Simulation summary

Compound; Symmetry; Functional; Result
fluorpyromorphite (FO12P3Pb5); -; r²SCAN; "hole mass (in the ab plane) 16 m_e; hole mass (along c) 2.1 m_e"
ordered Rb0.5Li0.5NdSe2; Cmcm, no. 63; r²SCAN+rVV10; "hole mass (along c) 0.53 m_e; hole mass (along a) 2.3 m_e; hole mass (along b) 3.5 m_e"
GeS3SeZr; Cmc2_1, no. 36; r²SCAN+rVV10; "hole mass (along c) 0.24 m_e; hole mass (along b) 1.2 m_e; hole mass (along a) 1.3 m_e"
KLi2Np3S8; R3m, no. 160; r²SCAN+rVV10; "hole mass (in the ab plane) 8.7 m_e; hole mass (along c) 12 m_e"
SrAl2Sb2O7; R32; r²SCAN; "hole mass (in the ab plane) 4.6 m_e; hole mass (along c) 1.2 m_e"
Cl4KTl2; C2/m, no. 12; r²SCAN+rVV10; "hole mass (along b) 1.2 m_e; hole mass (at 8° from the normal to the ab plane) 2.7 m_e; hole mass (at 8° from a) 45 m_e"
anglesite (O4PbS); -; r²SCAN; "hole mass (along a) 1.2 m_e; hole mass (along c) 1.3 m_e; hole mass (along b) 5.7 m_e"
Cl8K3MgNa3; R-3m, no. 166; r²SCAN+rVV10; "hole mass (in the ab plane) 4.7 m_e; hole mass (along c) 9.4 m_e"
C4H8N2O4; Pbca, no. 61; r²SCAN+rVV10; "hole mass (along b) 1.7 m_e; hole mass (along c) 5.5 m_e; hole mass (along a) 6.7 m_e"
CaO9Sr3Ta2; P2_1/c, no. 14; r²SCAN; "hole mass (at 7° from the normal to the ab plane) 8.4 m_e; hole mass (along b) 15 m_e; hole mass (at 7° from a) 28 m_e"
Bi3NbO9Ti; I4mm, no. 107; r²SCAN; hole mass (in the ab plane) 0.90 m_e
AuK2P; Cmcm, no. 63; r²SCAN+rVV10; "hole mass (along b) 1.7 m_e; hole mass (along c) 2.3 m_e; hole mass (along a) 5.0 m_e"
C2H12N6O8S2Zn; I-42d; r²SCAN+rVV10; "hole mass (in the ab plane) 13 m_e; hole mass (along c) 7.6 m_e"
9R-BaMnO3; R-3m; r²SCAN+U; "hole mass (in the ab plane) 3.1 m_e; hole mass (along c) 3.4 m_e"
K3Sc2USe6; C2/m; r²SCAN+rVV10; "hole mass (along b) 13 m_e; hole mass (along a) 14 m_e"
Ce2HfN6Sr3; C2/m, no. 12; r²SCAN; "hole mass (at 17° from a) 1.1 m_e; hole mass (along b) 1.6 m_e; hole mass (at 17° from the normal to the ab plane) 2.5 m_e"